Task: estimate the SCAN result for Cu3Au-type Cu₃Pt.
Answer: density of states within about 0.2 eV of the Fermi level 0.434 states/eV per atom and mean Fermi velocity 6.120 10⁵ m/s

Q: What does PBE give for tetragonal cesium superoxide(001) (7.1 Å thick layer)?
A: The work function is 3.64 eV.

Task: estimate the PBEsol+D3 result for a sheet of Al2SeS [R3m] (3 layers).
Answer: theoretical band gap 1.42 eV

Q: What does PBE give for Al₂BAs₃ [#156] (remark: doubtful: it includes the strain energy of another functional's geometry)?
A: The energy of formation is -0.13 eV per atom.

Q: What does MACE-MPA-0 (machine-learned potential) give for ScAl3N4 [Pm-3m]?
A: The energy of formation is -1.27 eV per atom.

Q: What does PBEsol give for the (100) surface of Si2CGe [Pmn21] (10.2 Å film)?
A: The surface energy is 1.08 J/m².

Q: What does PBE give for CaGaSi3 [Fmm2]?
A: The energy of formation is -0.12 eV per atom.

Task: estimate the PBE result for Zn replacing Ni in C1b NiMnSb (on 1 of 8 sublattice sites).
Answer: density of states within about 0.4 eV of the Fermi level 0.309 states/eV per atom, spin polarisation near the Fermi level 43.20 %, net spin moment of the cell 33.99 μB and largest spin moment on one atom 3.831 μB